DFT results

amorphous InGaZnO₄ quenched at 3 K/ps, O atom (neighbours Ga at 1.99 Å (which has 5 O), Ga at 2.15 Å (6 O), In at 2.22 Å (6 O), In at 2.28 Å (5 O); 2.72 Å from the defect) at an O vacancy (charge +1; the missing O was bonded to 3 In and 1 Zn; nearest metals In at 2.1 Å, Zn at 2.2 Å, In at 2.6 Å, In at 3.1 Å and In at 3.3 Å); LAK on r2SCAN geometries (remark: not checked against measurements; a learned potential made the glass; it may ionize in a larger cell; this form is never the stable one in HSE06); isotropic hyperfine interaction constant of the ¹⁷O nucleus -58.6 MHz; principal value of A(¹⁷O) with the smallest magnitude -53.2 MHz; ¹⁷O hyperfine tensor eigenvalue of second-largest magnitude -53.4 MHz; oxygen-17 principal hyperfine parameter A of largest magnitude -69.3 MHz